Computed values

At the r2SCAN meta-GGA level, tungsten (space group Im-3m, no. 229) ((111) equi-biaxial tensile straining with free Poisson relaxation perpendicular to the plane) (remark: past the first instability in r2SCAN) shows a W–W distance for the most elongated neighbor pair under 24% biaxial strain of 3.311 Å.